First-principles data

| Compound | System | Theory | Remark | Result |
|---|---|---|---|---|
| vacuum-separated ZrO$_2$ (111) slab containing 5 cation planes and constructed from the non-centrosymmetric orthorhombic structure (space group Pca2_1) | polar axis c, with 3 NH3 taken up on each face per 46 Å² cell | one-shot HSE06 on r2SCAN+rVV10 orbitals and geometries | not checked against measurements; sensitive to the arrangement of H; the k-mesh can miss a band edge | ionisation potential at the positive polar surface 3.88 eV; ionisation energy I of the surface with negative bound charge 5.19 eV |
| a free-standing (100) film of 6 cation layers cut from polar orthorhombic (Pca21) Hf0.5Zr0.5O2 | polar axis c, Hf and Zr in alternate planes, in-plane lattice relaxed, with areas as cut, bare, faces named by its polarization as cut | one-shot HSE06 on r2SCAN+rVV10 orbitals and geometries | not checked against measurements; the film left that phase as it relaxed, and what it became depends on the search; the k-mesh can miss a band edge | ionisation potential at the positive polar surface 9.16 eV; ionisation energy I of the surface with negative bound charge 9.17 eV; electron affinity (EA) on the face with positive polarisation charge 3.40 eV; EA (negative polar face) 3.41 eV; theoretical band gap (counting any surface states) 5.76 eV |
| antipolar o-HfO$_2$ (001) film (Pbca, freestanding, 6 cation layers thick) | indexed on a 10.0 × 5.2 × 5.0 Å cell, with 2 × (O replaced by 2 F) on each face per 52 Å² cell | r2SCAN+rVV10 | the same calculation in HSE06 missed its lab check; the k-mesh can miss a band edge | ionization energy from the bulk VBM averaged over both surfaces 9.15 eV |